DFT results

beta-gallium oxide in C2/m, No. 12, silicon dopant on a gallium site complexed with a zinc dopant on a gallium site (Si_Ga–Zn_Ga), charge +1, spin 1/2, on the Ga site with 4 O at a mean 1.84 Å and the Ga site with 4 O at a mean 1.84 Å, about C1 symmetry, nucleus: Si with 4 O at 1.63 to 1.66 Å, part of the defect, 4.72 Å from the atom with the most spin
functional: r²SCAN on HSE06 geometries
Voronoi atomic spin population ρ: 0.000 electrons

formation of 2 SiH3_ads from Si2H6_ads on the Mo(110) surface initially covered with 2.3 × 10¹⁴ Cp per cm², supercell area of 1.75 nm²
functional: RPBE//rev-vdW-DF2
remark: the path may rise further; any barrier to entering the layer is left out; only an estimate, as no saddle converged
ETS relative to the gas-phase reactant: 0.64 eV